| Compound | Space group | Functional | Energy above hull [meV/atom] | Density [g/cm³] |
|---|---|---|---|---|
| manganese(II) pyroarsenate | C2/m | r2SCAN+U | 0.0 | 4.41 |